{"compound": "a-GeS2", "system": "reaction Ge-S + HCl → Ge-Cl + H-S of one molecule with one Ge-S bond, at the bond with the lowest transition state found", "method": "rev-vdW-DF2 on r²SCAN+rVV10 geometries", "remark": "barely checked against measurements; a learned potential made the glass; probably about 0.2 eV too low, to judge by coupled cluster on molecules; the molecule may have easier ways to react; the attacked bond doesn't fully break", "activation barrier ΔE‡ referenced to the molecule's most stable precursor state at the bond [eV]": 0.04}